First-principles data

According to rVV10, Sn$_2$VTaSe$_8$ (P-1, No. 2) (remark: doubtful: the cell and its end members may not have kept one structure) has a ΔH$_{mix}$ relative to TaSnSe$_4$ (C2/m) and VSnSe$_4$ (C2/m) of -3.104 meV atom⁻¹.